We ran r2SCAN meta-GGA on Ar trapped at a vacancy of N in HfN (space group Fm-3m) (Ar next to 6 Hf and 12 N) and found that its lowest of the three local vibrational mode energies of Ar (host atoms fixed) is 29 meV, its intermediate ħω of the three localized Ar modes in a rigid host lattice is 29 meV and its highest vibrational mode energy ħω of Ar (host atoms fixed) is 29 meV.
When an interstitial Ar atom in titanium carbide (TiC) (space group No. 225) (energetically most favorable site, Ar dislodges C and takes its place, 6 Ti and 4 C around Ar, host C moved off regular sites) is calculated with r2SCAN meta-GGA, the lowest of the three local vibrational mode energies of Ar (host atoms fixed) is 33 meV, the intermediate ħω of the three localized Ar modes in a rigid host lattice is 33 meV and the highest vibrational mode energy ħω of Ar (host atoms fixed) is 40 meV.
When Ar interstitial migration in trinickel silicide (Ni3Si) (space group No. 221) (kick-out geometry at rest (Ar replaces Si, which is ejected), at the highest saddle point of 3D diffusion, nearest neighbours 9 Ni + 4 Si, Ni host atoms relaxed off their sites) is calculated with r2SCAN meta-GGA, the lower vibrational energy ħω of Ar perpendicular to the migration path (host atoms fixed) is 27 meV and the higher Ar vibrational frequency ħω normal to the jump path in a rigid host lattice is 30 meV.